Computed values

BaSrPt2Al2 (space group Pmm2) (1 + 1 superlattice) was studied in PBEsol, where its Sr–neighbour distance averaged over the 12 closest atoms equals 3.445 Å.